Simulation summary

bare, distorted (100) surface of cubic TaN, Si atom (bonded to 3 H and N, and to N of the surface) of intact adsorbed trisilylamine, adsorbed at a surface density of 0.65 × 10¹⁴ per cm²
functional: RPBE ΔSCF on r2SCAN+rVV10 geometries
remark: not checked against measurements; the thin slab distorts; the surface is metastable, as it has a lower form; the slab is probably too thin, so it may be 0.4 eV off; at best metastable, as a reacted form is lower; a bond of the surface opens
ΔBE(Si 2p3/2) vs. Si bonded to 3 H and N in SiH3(NSi2H6)(g) (adsorbate-free surface work function added): -2.06 eV

H-terminated Ge(100)-(2×1) (one H per dimer atom), Si atom (in Cl5Si2; bonded to 2 Cl and Si, and to Ge of the surface) of the adsorbed product of the step Ge-H* + Si2Cl6 → Ge-Si(SiCl3)Cl2* + HCl (SiCl3 = trichlorosilyl), adsorbed at a surface density of 0.78 × 10¹⁴ per cm²
functional: PBEsol ΔSCF on r2SCAN+rVV10 geometries
remark: not checked against measurements; the product may have lower forms
Si 2p3/2 XPS chemical shift referenced to the Si atom bonded to Si and 3 Cl in the free Si2Cl6 molecule: -2.90 eV

bare W(110) slab, Si atom (bonded to H and 3 N) of intact adsorbed SiH(NMe2)3, adsorbed at a surface density of 0.88 × 10¹⁴ per cm²
functional: RPBE ΔSCF on r2SCAN+rVV10 geometries
remark: not checked against measurements; at best metastable, as a reacted form is lower
core-level Si 2p3/2 binding-energy shift (relative to Si bonded to H and 3 N in gaseous SiH(NMe2)3, after adding the adsorbate-free surface's work function): 0.14 eV

pristine TiN(100), Si atom (in C3H9Si; bonded to 3 C, and to N of the surface) of the adsorbed product of the step SiMe3(NHSiMe3) → SiMe3* + NHSiMe3*, adsorbed at a surface density of 0.86 × 10¹⁴ per cm²
functional: RPBE ΔSCF on r2SCAN+rVV10 geometries
remark: not checked against measurements; the program warned about the relaxation's electronic state; the product may have lower forms; the hole is probably overscreened in this small cell
core-level Si 2p3/2 binding-energy shift (relative to Si bonded to N and 3 C in gaseous SiMe3(NHSiMe3), after adding the adsorbate-free surface's work function): -1.59 eV

clean monoclinic ZrO2(-111) surface, Si atom (bonded to O and 3 C) of intact adsorbed SiMe3(OMe), adsorbed at a surface density of 0.75 × 10¹⁴ per cm²
functional: r2SCAN ΔSCF on r2SCAN+rVV10 geometries
remark: not checked against measurements; at best metastable, as a reacted form is lower
core-level Si 2p3/2 binding-energy shift (relative to Si bonded to O and 3 C in gaseous SiMe3(OMe)): 0.35 eV
initial-state part of the Si 2p3/2 shift (relative to Si bonded to O and 3 C in gaseous SiMe3(OMe)): 1.39 eV
final-state (screening) part of the Si 2p3/2 shift (relative to Si bonded to O and 3 C in gaseous SiMe3(OMe)): -1.04 eV

pristine hexagonal La2O3(0001), Si atom (in SiH3; bonded to 3 H, and to 2 La of the surface) of reacted Si2H6 (split into SiH3 (on O) and SiH3 (on La)), adsorbed at a surface density of 0.83 × 10¹⁴ per cm²
functional: r2SCAN ΔSCF on r2SCAN+rVV10 geometries
remark: not checked against measurements; other products may be lower; a little less sure, as it converged slowly
Si 2p3/2 XPS chemical shift referenced to the Si atom bonded to Si and 3 H in the free Si2H6 molecule: -2.86 eV
final-state contribution to the Si 2p3/2 core-level shift relative to Si bonded to 3 H and Si in gas-phase Si2H6: -1.63 eV

Ru(0001) surface with a 1/4 ML p(2×2) oxygen adlayer in hcp hollow sites, Si atom (bonded to H and 2 N, and to O and Ru of the surface) of intact adsorbed SiH2(NMe2)2, adsorbed at a surface density of 0.99 × 10¹⁴ per cm²
functional: r2SCAN ΔSCF on r2SCAN+rVV10 geometries
remark: not checked against measurements; at best metastable, as a reacted form is lower; a bond of the surface opens
core-level Si 2p3/2 binding-energy shift (relative to Si bonded to 2 H and 2 N in gaseous SiH2(NMe2)2, after adding the adsorbate-free surface's work function): -0.70 eV
initial-state part of the Si 2p3/2 shift (relative to Si bonded to 2 H and 2 N in gaseous SiH2(NMe2)2, after adding the adsorbate-free surface's work function): 1.89 eV
final-state (screening) part of the Si 2p3/2 shift (relative to Si bonded to 2 H and 2 N in gaseous SiH2(NMe2)2, after adding the adsorbate-free surface's work function): -2.59 eV

low-cristobalite SiO2 (101) facet terminated by single silanols at 4.9/nm², Si atom (in C4H12NO3Si; bonded to H, O and N, and to O of the surface) of the adsorbed product of the step O-SiH2(NEt2)* + O3 → O-SiH(NEt2)(OOOH)* (earlier: SiH2(NEt2)2 binds at O-H and loses NEt2 as HNEt2), adsorbed at a surface density of 0.61 × 10¹⁴ per cm²
functional: PBEsol ΔSCF on r2SCAN+rVV10 geometries
remark: not checked against measurements; the product may have lower forms
core-electron binding-energy shift, Si 2p3/2, relative to Si bonded to 2 H and 2 N in SiH2(NEt2)2 gas: 1.66 eV

a-Si3N4 with 4.3 NH2 sites and 4.3 NH sites per nm² of surface, Si atom (in a molecule with no bond to the surface; bonded to 2 N and 2 C) of intact adsorbed SiMe2(NMe2)2, adsorbed at a surface density of 0.86 × 10¹⁴ per cm²
functional: PBEsol ΔSCF on r2SCAN+rVV10 geometries
remark: not checked against measurements; one small patch, and a learned potential made the glass; the surface is metastable, as it has a lower form
ΔBE(Si 2p3/2) relative to Si bound to 2 N and 2 C in BDMADMS vapor: -0.62 eV

bare Ir(111) slab, Si atom (bonded to 3 H, and to Ir of the surface) of intact adsorbed SiH3, adsorbed at a surface density of 0.98 × 10¹⁴ per cm²
functional: r2SCAN ΔSCF on r2SCAN+rVV10 geometries
remark: not checked against measurements; at best metastable, as a reacted form is lower
XPS chemical shift of Si 2p3/2 vs. Si bonded to 4 H in SiH4(g) (adsorbate-free surface work function added): -2.74 eV
silicon 2p3/2 chemical shift (initial-state part, relative to silicon bonded to 4 H in SiH4 vapour, after adding the work function of the surface without adsorbates): 0.40 eV
final-state (FS) term of the Si 2p3/2 CLS (ref. Si bound to 4 H in SiH4 gas, adsorbate-free surface WF added): -3.14 eV

bare Mo(110) slab, Si atom (in C8H21N2Si; bonded to H and 2 N, and to 4 Mo of the surface) of reacted SiH2(NHtBu)2 (split into C8H21N2Si (on Mo) and H (on Mo)), adsorbed at a surface density of 0.65 × 10¹⁴ per cm²
functional: PBEsol ΔSCF on r2SCAN+rVV10 geometries
remark: not checked against measurements; other products may be lower
core-level Si 2p3/2 binding-energy shift (relative to Si bonded to 2 H and 2 N in gaseous SiH2(NHtBu)2, after adding the adsorbate-free surface's work function): -1.23 eV

hydroxyl-terminated alpha-Al2O3(1-102) with 4.1 terminal and 4.1 bridging OH groups per square nanometer, Si atom (in ClH2Si; bonded to 2 H and Cl, and to O of the surface) of reacted SiH2Cl2 (split into ClH2Si (on O) and Cl (on Al)), adsorbed at a surface density of 0.82 × 10¹⁴ per cm²
functional: r2SCAN ΔSCF on r2SCAN+rVV10 geometries
remark: not checked against measurements; other products may be lower
Si 2p3/2 binding energy shift with respect to Si bound to 2 H and 2 Cl atoms in gaseous SiH2Cl2: -0.64 eV
initial-state ΔBE of Si 2p3/2 (reference: Si bonded to 2 H and 2 Cl in SiH2Cl2 vapor): 0.25 eV
final-state contribution to the Si 2p3/2 core-level shift relative to Si bonded to 2 H and 2 Cl in gas-phase SiH2Cl2: -0.89 eV